DFT results

According to GGA-PBEsol, a film, in (010) orientation, of TiMo (parent-cubic {110} orientation, with a thickness of about 9 Å) has a work function of 4.7 eV. At the rev-vdW-DF2 level, a sheet of NbSeTe (P63mc) (1 layer) (remark: doubtful) shows a work function of 5.4 eV. At the GGA-PBEsol level, Se_Cl in K2PtCl4 (P4/mmm) (1/16 substitution) (remark: doubtful: it includes the strain energy of another functional's geometry) shows a substitution energy of 2.2 eV. According to PBE+D3(BJ), a two-dimensional crystal of TiSnSSe3 (Cm) (1 monolayer) has a mean distance to the nearest neighbour of 2.542 Å, a height between the outermost atoms of 3.179 Å, a lattice constant a of 3.566 Å and a lattice constant b of 6.507 Å. According to GGA-PBE, the (11-20) surface of BeGeAs2 (R3m) (9.7 Å thick layer) has an electron affinity of 4.8 eV. At the GGA-PBE level, the (100) surface of TiSi (Cmmm) (7.2 Å thick layer) shows a work function of 3.9 eV. According to GGA-PBE, neutral v_Ag in AgAl6 (C2/m) (28-atom supercell, Al-rich conditions) (remark: doubtful: it includes the strain energy of another functional's geometry) has a formation energy of 0.6 eV. At the GGA-PBEsol level, Ga2Al2GeO8 (C2/m) shows a shear modulus (Hill average) of 90.59 GPa, a Young's modulus (Hill average) of 230.5 GPa and a hole mass (harmonic mean over directions) of 2.951 m_e. At the vdW-DF-cx level, ordered NbBr3.5Cl0.5 (Cm) shows an energy of mixing from NbCl4 and NbBr4 in the C2/m structure of 6.624 meV/atom. At the LDA level, the (110) surface of rock-salt RbBr (Fm-3m) (7.4 Å thick layer) shows an ionization potential of 5.5 eV. At the r²SCAN level, Ga_Si in PbSi2C3 (Imm2) (1/10 substitution) (remark: doubtful: it includes the strain energy of another functional's geometry) shows a substitution energy of 2.0 eV. At the GGA-PBE level, the (11-20) surface of AlNb2 (P63/mmc) (4.6 Å film) shows a density of states within about 0.2 eV of the Fermi level of 0.947 states/eV per atom. According to r²SCAN, neutral v_Ge in ordered Ge0.125Si0.875 (Pm) (32-atom supercell, Ge-rich conditions) has a formation energy of 3.8 eV. At the GGA-PBEsol level, the (11-20) surface of MnNbAs2 (P-3m1) (6.8 Å thick layer) shows a surface energy of 1.5 J/m2. According to LDA, a neutral S vacancy in MoSTe (P-3m1) (under -0.8% of biaxial strain in the (0001) plane (on the ordered crystal's own axes), 24-atom cell) (remark: doubtful) has a net spin moment of the cell of 0.000 μB. At the MACE-MPA-0 (machine-learned potential) level, In2Ga3AlAs3P3 (Cm) shows a shear modulus (Hill average) of 33.07 GPa, a Young's modulus (Hill average) of 85.54 GPa, a highest zone-centre vibration of the computed cell of 397.1 cm⁻¹, an energy of mixing from In2Ga3AlP6 and In2Ga3AlAs6 in the Cm structure of 2.656 meV/atom, a Poisson's ratio (Hill average) of 0.293 and a Vickers hardness (empirical estimate) of 4.993 GPa. According to PBE+D3(BJ), As substituting for Se (site 4 of 7) in In7GaTeSe7 (P3m1) (1 in 28) (remark: doubtful: the moment doesn't fit the electron count, so bands are partly filled on this k-mesh) has a net spin moment of the cell of 0.554 μB and a largest spin moment on one atom of 0.057 μB. According to r²SCAN, the (010) surface of Ta2CSe (Imm2) (6.4 Å thick layer) has a density of states within about 0.2 eV of the Fermi level of 0.336 states/eV per atom. According to HSE, the (11-20) surface of NiAs-type CrTe (P6_3/mmc) (8.1 Å thick layer) has a largest spin moment on one atom of 4.002 μB. At the GGA-PBE level, a two-dimensional crystal of Al4In2Te3Se3 (remark: doubtful: it includes the strain energy of another functional's geometry) shows a formation energy of -0.5 eV/atom. According to GGA-PBE, the (100) surface of stishovite (SiO2) (P42/mnm) (8.5 Å film) has an electron affinity of 4.0 eV. Measurements on SiO2 (amorphous) find an electron affinity of 0.9 eV (300 K, approximate). According to GGA-PBEsol, the (010) surface of PtPdGeSi (P2_1/m) (5.4 Å thick layer) has a work function of 4.7 eV. At the PET-OMat-S (machine-learned potential) level, neutral Si_Ni in L21 Ni2MnSi (32 atoms per supercell, pure elements as reference) shows a formation energy of 1.5 eV. According to GGA-PBEsol, a neutral Zr vacancy in Zr2TiN3 (I4/mmm) (30-atom cell) has a density of states within about 0.4 eV of the Fermi level of 0.301 states/eV per atom.